{"compound": "Ba2LuBiO6", "space_group": "R-3", "method": "PBEsol+D3(BJ)", "energy of formation [eV/atom]": -2.67}
{"compound": "Ni5Co2Sn", "space_group": "I4/mmm", "method": "r2SCAN meta-GGA", "energy of formation [eV/atom]": -0.03}
{"compound": "ordered ZnSn₀.₅Si₀.₅As₂", "space_group": "I-4", "method": "optPBE-vdW", "energy of formation [eV/atom]": -0.18}
{"compound": "Ge₁₀SiC", "space_group": "Cm", "method": "r2SCAN+SOC", "remark": "doubtful: it includes the strain energy of another functional's geometry", "energy of formation [eV/atom]": 0.22}
{"compound": "ordered ScAs₀.₅Sb₀.₅", "space_group": "P4/mmm", "method": "RPA@r2SCAN", "energy of formation [eV/atom]": -1.21}
{"compound": "Ni2Au2In5Bi", "space_group": "P3m1", "method": "DFT (PBEsol)", "remark": "doubtful: it relaxed to a cell whose proportions differ from the given one's by over 8%", "energy of formation [eV/atom]": -0.08}
{"compound": "ordered NiGe₀.₅Si₀.₅", "space_group": "P4/nmm", "method": "PET-OMat-S (machine-learned potential)", "energy of formation [eV/atom]": -0.32}
{"compound": "ordered ZnSe₀.₁₂₅Te₀.₈₇₅", "space_group": "Fmm2", "method": "r2SCAN meta-GGA", "energy of formation [eV/atom]": -0.60}
{"compound": "Ag₂Tl", "space_group": "Cmcm", "method": "DFT-LDA", "remark": "doubtful: it includes the strain energy of another functional's geometry", "energy of formation [eV/atom]": 0.12}
{"compound": "NdScSb", "space_group": "I4/mmm", "method": "PET-OMat-S (machine-learned potential)", "energy of formation [eV/atom]": -0.86}
{"compound": "ScZrP2", "space_group": "R-3m", "method": "DFT (PBEsol)", "energy of formation [eV/atom]": -1.52}
{"compound": "ordered TaW₀.₅Mo₀.₅Se₄", "space_group": "P-6m2", "method": "SOGGA", "remark": "doubtful: it includes the strain energy of another functional's geometry", "energy of formation [eV/atom]": -0.72}
{"compound": "Co2SbAsO6", "space_group": "Cmcm", "method": "PBE+U", "energy of formation [eV/atom]": -1.57}
{"compound": "Pd12AuPb3", "space_group": "P4/mmm", "method": "HSE06 hybrid DFT", "remark": "doubtful: it includes the strain energy of another functional's geometry", "energy of formation [eV/atom]": -0.38}
{"compound": "Rb2K2AgAuP2", "space_group": "Pm", "method": "HSE06 hybrid DFT", "energy of formation [eV/atom]": -0.42}
{"compound": "SnAt₂", "space_group": "R-3m", "method": "r2SCAN+rVV10+SOC", "remark": "doubtful: it includes the strain energy of another functional's geometry", "energy of formation [eV/atom]": -0.27}
{"compound": "Ba3MoS6", "space_group": "C2/m", "method": "DFT-LDA", "remark": "doubtful: it includes the strain energy of another functional's geometry", "energy of formation [eV/atom]": -1.42}
{"compound": "NiLi8", "space_group": "I4/mmm", "method": "PET-OMat-S (machine-learned potential)", "energy of formation [eV/atom]": 0.04}
{"compound": "Ta2NbMo5", "space_group": "I4/mmm", "method": "WC", "remark": "doubtful: it includes the strain energy of another functional's geometry", "energy of formation [eV/atom]": -0.15}
{"compound": "ordered TaNiAl₀.₅In₀.₅", "space_group": "P-4m2", "method": "r2SCAN+rVV10", "energy of formation [eV/atom]": -0.22}
{"compound": "KNaZnCdBiSb", "space_group": "P3m1", "method": "r2SCAN meta-GGA", "energy of formation [eV/atom]": -0.38}
{"compound": "Co₅PtNi₂", "space_group": "I4/mmm", "method": "HSE06 hybrid DFT", "remark": "doubtful: the run may have ended in a false, metastable or unconverged electronic or spin state", "energy of formation [eV/atom]": -0.16}
{"compound": "ordered Ca₂NCl₀.₅I₀.₅", "space_group": "R-3m", "method": "DFT (PBEsol)", "energy of formation [eV/atom]": -1.51}
{"compound": "cubic K₃ScF₆", "method": "PET-MAD-S 1.6 (machine-learned potential)", "energy of formation [eV/atom]": -3.55}